First-principles data

Task: estimate the r²SCAN result for Na$_2$Be$_2$SbAs (P$\bar{3}$m1) ((2,2) superlattice).
Answer: mass density 3.447 g cm⁻³, ⟨d$_{NN}$⟩ 2.607 Å, lattice constant a 3.998 Å, lattice parameter c 18.14 Å, average bond length from As to its 3 closest atoms 2.308 Å and average bond length from Sb to its 3 closest atoms 2.308 Å